First-principles data

At the r2SCAN with HSE06 band edges level, a Sr antisite on the Sn site (Sr_Sn) in tetragonal strontium tin oxide (No. 140) (remark: further charges may be stable) shows a transition level above valence band (-1/-2) of 1.56 eV and a transition level below conduction band (-1/-2) of 1.91 eV.
According to DFT-HSE06, Si incorporated on the Al sublattice (Si_Al) in K3AlP2 (No. 2) (site 2i at 0.34 0.61 0.99) (remark: further charges may be stable) has a transition level above valence band (+1/0) of 1.32 eV and a transition level below conduction band (+1/0) of 0.08 eV.